According to r2SCAN, AlCuPtNi [Pmmm] (fixed AgPtCuAl cell) has a minimum optical phonon frequency ω_min at the Γ point (imaginary modes negative) of 88.89 cm^-1. According to HSE06, B19 MoRh [Pmma] (+2.4% uniaxial strain along [010], other dimensions held) has a computed bandgap energy of 0.00 eV. Experimentally, unstrained MoRh (phase not stated) has a band gap of 0 eV (a metal, no gap). According to HSE06, TiZrCGe [P-6m2] has a computed bandgap energy of 0.00 eV. According to r2SCAN, Zn2SiO4 [Imma] has an enthalpy of formation of -2.12 eV per atom. As measured, Zn2SiO4 (R-3) has a formation enthalpy of -1636.7 kJ/mol (298 K).